DFT results

Crystal, Space group, Case, Method, Remark, ²⁷Al Fermi contact coupling A_iso [MHz], b(²⁷Al) = (A∥ − A_iso)/2 [MHz]
alpha-Al2O3, R-3c, "N–Y defect pair (N_O–Y_Al), charge 0, spin 1/2, about C1 symmetry, nucleus: Al with 5 O at 1.86 to 2.01 Å and 1 N at 1.99 Å, 1.99 Å from the atom with the most spin", r2SCAN on HSE06 geometries, the isotropic part lacks core polarization, -15.5, 1.42
w-AlN, -, "C–Zr defect pair (C_N–Zr_Al), charge -1, spin 1/2, about Cs symmetry, nucleus: Al with 4 N at 1.86 to 1.91 Å, 3.01 Å from the atom with the most spin", PBEsol on HSE06 geometries, the isotropic part lacks core polarization, 42.0, -0.46